With HSE06, we obtain for CsNbI₃ in No. 194 a volume of 41.2 Å³ per atom.
With r2SCAN, we obtain for GdNbH₈ in No. 15 a volume of 8.6 Å³ per atom.